Computed values

Task: estimate the r²SCAN+rVV10 result for AlRu2Sc3 (space group P4/mmm).
Answer: density of states within about 0.4 eV of the Fermi energy 0.469 states/eV per atom

Task: estimate the r²SCAN result for MgSc3In2 (space group P-3m1).
Answer: density of states within about 0.4 eV of the Fermi energy 0.683 states/eV per atom

Task: estimate the TM result for a La(i)^0 center in La3S2Se (space group P-3m1) (24-atom supercell).
Answer: density of states within about 0.4 eV of the Fermi energy 0.531 states/eV per atom

Q: What does GGA-PBEsol give for PdAgZn2 (space group Fm-3m)?
A: The density of states within about 0.4 eV of the Fermi energy is 0.311 states/eV per atom.

Q: What does HSE give for an In(Sn) center (site 3 of 3) in AuCu7Sn8 (space group P2/m) (substitution level 1/16)?
A: The density of states within about 0.4 eV of the Fermi energy is 0.279 states/eV per atom.

Q: What does vdW-DF2 give for AlY (space group Pm-3m)?
A: The density of states within about 0.4 eV of the Fermi energy is 0.494 states/eV per atom.

Q: What does v2-sregTM give for AuCo4Sc (space group F-43m)?
A: The density of states within about 0.4 eV of the Fermi energy is 1.069 states/eV per atom, the spin polarisation in the vicinity of the Fermi level is -71.13 % and the largest on-site spin moment is 1.598 μ_B.

Task: estimate the GGA-PBEsol result for a Ca(Ta) center in AlCo2Ta (space group Fm-3m) (substitution level 1/8).
Answer: density of states within about 0.4 eV of the Fermi energy 0.558 states/eV per atom, spin polarisation in the vicinity of the Fermi level 13.27 %, total spin moment per cell 12.58 μ_B and largest on-site spin moment 0.883 μ_B

Q: What does LAK give for Co3Cu2NiW2 (space group C2)?
A: The density of states within about 0.4 eV of the Fermi energy is 0.545 states/eV per atom.

Experimentally, Fe3Si (Fm-3m) has an ordered moment of 2.15 μB (Cu2MnAl type, for Fe, Fe II site).
Q: What does MGGAC give for Fe3Si (space group Fm-3m)?
A: The density of states within about 0.4 eV of the Fermi energy is 0.709 states/eV per atom, the spin polarisation in the vicinity of the Fermi level is -43.35 % and the largest on-site spin moment is 2.602 μ_B.

Q: What does r²SCAN give for Al3CuRu2 (space group P4/nmm)?
A: The density of states within about 0.4 eV of the Fermi energy is 0.306 states/eV per atom.

Q: What does r²SCAN give for an Au(Mo) center in D019 Co3Mo (space group P6_3/mmc) (substitution level 1/6)?
A: The density of states within about 0.4 eV of the Fermi energy is 0.867 states/eV per atom, the spin polarisation in the vicinity of the Fermi level is -24.28 %, the total spin moment per cell is 16.43 μ_B and the largest on-site spin moment is 1.347 μ_B.

Q: What does r²SCAN+SOC give for an Ag(Au) center in AsAuC2Ti4 (space group P-6m2) (substitution level 1/4)?
A: The density of states within about 0.4 eV of the Fermi energy is 0.605 states/eV per atom.

Task: estimate the r²SCAN+SOC result for a Pb(Al) center in AlCN2Ti4 (space group P6_3/mmc) (25% Pb substitution).
Answer: density of states within about 0.4 eV of the Fermi energy 0.395 states/eV per atom

Task: estimate the TM result for an As(Ge) center in Ge2Si8TaW4 (space group I4/mmm) (25% As substitution).
Answer: density of states within about 0.4 eV of the Fermi energy 0.196 states/eV per atom

Task: estimate the GGA-PBEsol result for a W(Zr) center in Si2Zr (space group C2/c) (substitution level 1/10).
Answer: density of states within about 0.4 eV of the Fermi energy 0.337 states/eV per atom

Task: estimate the HSE result for a Co(Cu) center in Cu4Ga8Y (space group C2/m) (substitution level 1/8).
Answer: density of states within about 0.4 eV of the Fermi energy 0.237 states/eV per atom

Task: estimate the WC result for a neutral Sb-on-Ni antisite in Ni3Sb (space group Pm-3n) (32-atom cell).
Answer: density of states within about 0.4 eV of the Fermi energy 0.867 states/eV per atom

Task: estimate the r²SCAN result for a neutral Pd-on-Sc antisite in ScPtPd2 (space group P4/mmm) (32-atom cell).
Answer: density of states within about 0.4 eV of the Fermi energy 0.761 states/eV per atom

Task: estimate the r²SCAN+rVV10 result for Pb substituting for As (site 2 of 2) in TaNb3As2P2 (space group C2) (1 in 8).
Answer: density of states within about 0.4 eV of the Fermi energy 0.336 states/eV per atom

Q: What does GGA-PBEsol give for a Cu(Zn) center (3-fold site) in PdSr2Zn5 (space group P2_1/m) (substitution level 1/20)?
A: The density of states within about 0.4 eV of the Fermi energy is 0.471 states/eV per atom.

Task: estimate the HSE12s result for a Sb(As)^0 center in As2In3Sb (space group P-3m1) (24-atom supercell).
Answer: density of states within about 0.4 eV of the Fermi energy 0.423 states/eV per atom

Task: estimate the DFT-LDA result for CdMg2Sc (space group I4/mmm).
Answer: density of states within about 0.4 eV of the Fermi energy 0.551 states/eV per atom

Q: What does GGA-PBEsol give for a V(Ca)^0 center in AgAu4Ca2Ga3 (space group P-4m2) (30-atom supercell) (remark: doubtful)?
A: The density of states within about 0.4 eV of the Fermi energy is 0.396 states/eV per atom.

Q: What does GGA-PBEsol give for a V(Y)^0 center (14-fold site) in SbY3 (space group P1) (32-atom supercell)?
A: The density of states within about 0.4 eV of the Fermi energy is 1.366 states/eV per atom.

Task: estimate the r²SCAN result for Nb4Si3Ta (space group C2/c).
Answer: density of states within about 0.4 eV of the Fermi energy 0.513 states/eV per atom

Task: estimate the r²SCAN result for a Ga(In)^0 center (site 1 of 4) in AsGa2In4N5 (space group P1) (24-atom supercell).
Answer: density of states within about 0.4 eV of the Fermi energy 0.070 states/eV per atom

Task: estimate the r²SCAN result for TiMoCo3Pt3 (space group P-4m2).
Answer: density of states within about 0.4 eV of the Fermi energy 0.705 states/eV per atom, spin polarisation in the vicinity of the Fermi level -26.42 % and largest on-site spin moment 1.812 μ_B

Q: What does HISS give for SbSc2Se (space group P-6m2)?
A: The density of states within about 0.4 eV of the Fermi energy is 0.335 states/eV per atom.

Q: What does AM05 give for TiVGe (space group I4/mmm)?
A: The density of states within about 0.4 eV of the Fermi energy is 0.652 states/eV per atom.

Task: estimate the HISS result for a V(N)^0 center (site 2 of 3) in C3HfN3Ti5 (space group P4mm) (48-atom supercell).
Answer: density of states within about 0.4 eV of the Fermi energy 0.232 states/eV per atom

Q: What does HSE give for a V(Sr)^0 center (next to 2 Ga and 5 Zn) in GaSr4Zn3 (space group Pmm2) (32-atom supercell)?
A: The density of states within about 0.4 eV of the Fermi energy is 0.653 states/eV per atom.